intermetallic Ag2Zn3Al3 [R32]; HSE06 (remark: without LO-TO splitting); highest phonon wavenumber at q = 0 (without LO–TO splitting): 354 1/cm
C2 Si1 Ti1 [P-4m2], uniaxial strain ε = +0.8% along [100]; HSE06; calculated band gap: 1.68 eV